Computed values

Task: estimate the HSE06 result for Na substituting for Ta in D022 TaAl3 [I4/mmm] (1 in 9).
Answer: substitution energy 2.86 eV

Task: estimate the mBEEF result for Al substituting for B in SrPt2B [P3212] (1 in 9) (remark: doubtful: it includes the strain energy of another functional's geometry).
Answer: substitution energy -0.86 eV

Q: What does PET-OMAD-S (machine-learned potential) give for Sn replacing Al (Sn_Al) in Ag4AlZn2 [Cmmm] (1 in 4)?
A: The substitution energy is 0.38 eV.

Q: What does HSE06 give for Cl replacing Se (Cl_Se) (next to 6 Pb) in PbSe2Sn [R-3m] (1 in 16)?
A: The substitution energy is -0.03 eV.

Q: What does PBEsol give for W substituting for Hf (site 3 of 3) in Hf3NbMo2N6 [R3] (1 in 12) (remark: doubtful)?
A: The substitution energy is 2.20 eV.

Q: What does HSE06 give for Sc replacing Ta (Sc_Ta) in Al2CTa3 [P4132] (1 in 12)?
A: The substitution energy is 0.26 eV.

Task: estimate the r2SCAN result for Pb substituting for Ge (next to 2 Ge, 4 Mo and 5 Ti) in Ti4Mo2Ge5 [C2/c] (1 in 20).
Answer: substitution energy 2.08 eV

Q: What does HSE06 give for Cd substituting for Ga in AgGaSe2 [P-4m2] (1 in 8) (remark: doubtful: it includes the strain energy of another functional's geometry)?
A: The substitution energy is 0.99 eV.